Computed values

According to r²SCAN, an O atom (bonded to 2 In and 2 Zn; to 2 In, 1 Ga and 1 Zn without the defect; 3.61 Å from the defect) at an O vacancy (charge 0; the missing O was bonded to 2 Ga and 1 Zn; nearest metals Zn at 1.5 Å, Ga at 1.5 Å, Ga at 2.6 Å, In at 3.3 Å and In at 3.8 Å) in amorphous InGaZnO4 of low density (5.24 g/cm³) (remark: not checked against measurements; a learned potential made the glass; includes a lasting rearrangement of the glass; with the core hole its sign may differ) has an initial-state O 1s binding-energy shift (relative to its element's mean in the defect-free film) of -0.31 eV and an initial-state O 1s binding-energy shift (relative to the same atom without the defect) of -0.33 eV.